{"compound": "*CFCOH → *CFCO + *H over Rh(211)", "method": "harmonic transition-state theory on r2SCAN+rVV10//rev-vdW-DF2", "remark": "the same calculation in rev-vdW-DF2 missed its lab check on barriers; the slab's lower magnetic state isn't used", "log10 of the forward rate constant in s⁻¹ at 200 °C": 5.3, "log10 of the forward rate constant in s⁻¹ at 300 °C": 6.7, "log10 of the forward rate constant in s⁻¹ at 400 °C": 7.7, "base-10 logarithm of the per-site reverse rate constant in s⁻¹ at 300 °C and unit coverages": 2.1, "common logarithm of the reaction probability per molecule striking the surface from the gas at 300 °C": 0.0}
{"compound": "MoSi2(10-11) surface reaction SiBr2I* → SiBr2* + I* (hexagonal crystal structure, Si-terminated slab)", "method": "harmonic transition-state theory on RPBE//rev-vdW-DF2", "remark": "the surface itself rearranges", "log10 of the forward rate constant in s⁻¹ at 200 °C": 12.0, "log10 of the forward rate constant in s⁻¹ at 300 °C": 12.2, "log10 of the forward rate constant in s⁻¹ at 400 °C": 12.3, "base-10 logarithm of the per-site reverse rate constant in s⁻¹ at 300 °C and unit coverages": 5.3}
{"compound": "bond scission in adsorbed CCCC to give 2 C2* on Ru(10-15)", "method": "harmonic transition-state theory on RPBE//rev-vdW-DF2", "log10 of the forward rate constant in s⁻¹ at 200 °C": 8.0, "log10 of the forward rate constant in s⁻¹ at 300 °C": 9.0, "log10 of the forward rate constant in s⁻¹ at 400 °C": 9.7, "base-10 logarithm of the per-site reverse rate constant in s⁻¹ at 300 °C and unit coverages": -1.8}
{"compound": "the reaction cyclo[C(CH2CH3)CH2CH2CH2CH2]* → cyclo[C(CH2CH3)CH2CH2CH2CH]* + H* on Mo(110)", "method": "harmonic transition-state theory on rev-vdW-DF2", "remark": "this method missed its lab check on barriers", "log10 of the forward rate constant in s⁻¹ at 200 °C": 12.4, "log10 of the forward rate constant in s⁻¹ at 300 °C": 12.5, "log10 of the forward rate constant in s⁻¹ at 400 °C": 12.6, "base-10 logarithm of the per-site reverse rate constant in s⁻¹ at 300 °C and unit coverages": 4.4}
{"compound": "elementary step AlH(CH3)2F* + * → Al(CH3)2F* + H* on Al3Ta(110) with Al termination", "method": "harmonic transition-state theory on RPBE//rev-vdW-DF2", "remark": "an earlier saddle may be higher; no saddle was found on the path", "log10 of the forward rate constant in s⁻¹ at 200 °C": 7.2, "log10 of the forward rate constant in s⁻¹ at 300 °C": 8.0, "log10 of the forward rate constant in s⁻¹ at 400 °C": 8.6}
{"compound": "the reaction ScCp2Cl* + Al(C2H5)2* → ScCp2* + Al(C2H5)2Cl* on Al/Sc-terminated Al3Sc(111)", "method": "harmonic transition-state theory on optB88-vdW//rev-vdW-DF2", "remark": "the same calculation in rev-vdW-DF2 missed its lab check on barriers; the path may rise further; only an estimate, as no saddle converged", "log10(kf/s⁻¹) at 200 °C, per site at unit coverages": 5.4, "log10(kf/s⁻¹) at 300 °C, per site at unit coverages": 6.4, "log10(kf/s⁻¹) at 400 °C, per site at unit coverages": 7.1, "base-10 logarithm of the per-site reverse rate constant in s⁻¹ at 300 °C and unit coverages": 7.5}
{"compound": "*CHCNCH → *CHNCC + *H on the Al/Co-terminated CoAl(110) facet", "method": "harmonic transition-state theory on r2SCAN+rVV10//rev-vdW-DF2", "remark": "the same calculation in rev-vdW-DF2 missed its lab check on barriers; the slab's lower magnetic state isn't used", "log10 of the forward rate constant in s⁻¹ at 200 °C": 1.5, "log10 of the forward rate constant in s⁻¹ at 300 °C": 3.6, "log10 of the forward rate constant in s⁻¹ at 400 °C": 5.1, "base-10 logarithm of the per-site reverse rate constant in s⁻¹ at 300 °C and unit coverages": 4.9}
{"compound": "*CH2N → *CH2 + *N on the Al/Rh-terminated RhAl(110) facet", "method": "harmonic transition-state theory on r2SCAN+rVV10//rev-vdW-DF2", "remark": "the same calculation in rev-vdW-DF2 missed its lab check on barriers", "log10 of the forward rate constant in s⁻¹ at 200 °C": -10.2, "log10 of the forward rate constant in s⁻¹ at 300 °C": -6.1, "log10 of the forward rate constant in s⁻¹ at 400 °C": -3.1, "base-10 logarithm of the per-site reverse rate constant in s⁻¹ at 300 °C and unit coverages": 1.3}
{"compound": "dissociation of adsorbed CH3CH2OH into adsorbed CH3CH2O and H on F-precovered Ir(111) (11.6 F atoms per nm²)", "system": "simulation cell of 1.03 nm² in the surface plane", "method": "harmonic transition-state theory on rev-vdW-DF2", "remark": "this method missed its lab check on clean surfaces' barriers", "log10 of the forward rate constant in s⁻¹ at 200 °C": -1.3, "log10 of the forward rate constant in s⁻¹ at 300 °C": 1.3, "log10 of the forward rate constant in s⁻¹ at 400 °C": 3.1, "base-10 logarithm of the per-site reverse rate constant in s⁻¹ at 300 °C and unit coverages": 6.4}
{"compound": "the reaction Ir(cod)* → Ir(cyclo[CCH2CH2CHCHCH2CH2CH])* + H* on Si-terminated IrSi(011) (axes b < a < c)", "system": "cod: 1,5-cyclooctadiene", "method": "harmonic transition-state theory on rev-vdW-DF2", "remark": "this method missed its lab check on barriers", "log10 of the forward rate constant in s⁻¹ at 200 °C": -0.9, "log10 of the forward rate constant in s⁻¹ at 300 °C": 1.4, "log10 of the forward rate constant in s⁻¹ at 400 °C": 3.1, "base-10 logarithm of the per-site reverse rate constant in s⁻¹ at 300 °C and unit coverages": 3.3}
{"compound": "the reaction CHNH* → CNH* + H* on Mo/N-terminated β-Mo2N(001)", "method": "harmonic transition-state theory on r2SCAN+rVV10//rev-vdW-DF2", "remark": "the same calculation in rev-vdW-DF2 missed its lab check on barriers", "log10 of the forward rate constant in s⁻¹ at 200 °C": 8.2, "log10 of the forward rate constant in s⁻¹ at 300 °C": 9.1, "log10 of the forward rate constant in s⁻¹ at 400 °C": 9.7}
{"compound": "the reaction CH2NH2* → CH2* + NH2* on Al-terminated RuAl(100)", "method": "harmonic transition-state theory on RPBE//rev-vdW-DF2", "remark": "a stray imaginary mode, so a lower structure may lie near", "log10 of the forward rate constant in s⁻¹ at 200 °C": 2.7, "log10 of the forward rate constant in s⁻¹ at 300 °C": 5.0, "log10 of the forward rate constant in s⁻¹ at 400 °C": 6.6, "base-10 logarithm of the per-site reverse rate constant in s⁻¹ at 300 °C and unit coverages": 2.2}
{"compound": "the reaction SiI3OC(CH3)(CHC(CH3)(O))* → acac* + SiI3* on Si-terminated MnP-type RhSi(011) (axes b < a < c)", "system": "acac: acetylacetonate", "method": "harmonic transition-state theory on RPBE//rev-vdW-DF2", "remark": "a lower, chelated state may have been missed; only an estimate, as no saddle converged; a reactant or product has no intact minimum; further bonds break past the saddle", "log10 of the forward rate constant in s⁻¹ at 200 °C": 7.8, "log10 of the forward rate constant in s⁻¹ at 300 °C": 8.6, "log10 of the forward rate constant in s⁻¹ at 400 °C": 9.2}
{"compound": "decomposition of CH2NH* into CHNH* and H* over Ni/Si-terminated NiSi(010) (lattice constants ordered b < a < c)", "method": "harmonic transition-state theory on RPBE//rev-vdW-DF2", "log10 of the forward rate constant in s⁻¹ at 200 °C": 3.4, "log10 of the forward rate constant in s⁻¹ at 300 °C": 5.2, "log10 of the forward rate constant in s⁻¹ at 400 °C": 6.4, "base-10 logarithm of the per-site reverse rate constant in s⁻¹ at 300 °C and unit coverages": 7.0, "common logarithm of the reaction probability per molecule striking the surface from the gas at 300 °C": 0.0}
{"compound": "elementary step CH2NH* → CHNH* + H* on the Ru/Si-terminated (110) surface of RuSi in the CsCl structure type", "method": "harmonic transition-state theory on rev-vdW-DF2", "remark": "this method missed its lab check on barriers", "log10 of the forward rate constant in s⁻¹ at 200 °C": 7.4, "log10 of the forward rate constant in s⁻¹ at 300 °C": 8.5, "log10 of the forward rate constant in s⁻¹ at 400 °C": 9.2, "base-10 logarithm of the per-site reverse rate constant in s⁻¹ at 300 °C and unit coverages": 7.8, "common logarithm of the reaction probability per molecule striking the surface from the gas at 300 °C": -0.1}
{"compound": "cyclo[C(CH2CH3)(SiI3)CHCHCHCH]* → EtCp* + SiI3* on Si-terminated CoSi2(111)", "method": "harmonic transition-state theory on r2SCAN+rVV10//rev-vdW-DF2", "remark": "the same calculation in rev-vdW-DF2 missed its lab check on barriers", "log10 of the forward rate constant in s⁻¹ at 200 °C": 4.3, "log10 of the forward rate constant in s⁻¹ at 300 °C": 5.7, "log10 of the forward rate constant in s⁻¹ at 400 °C": 6.7, "base-10 logarithm of the per-site reverse rate constant in s⁻¹ at 300 °C and unit coverages": -9.9, "common logarithm of the reaction probability per molecule striking the surface from the gas at 300 °C": -6.0}